Calculated properties

Within revPBE0, a neutral Na vacancy in NaTaN2 (I-42d) (32-atom cell) is found to have a net spin moment of the cell of 1 μB.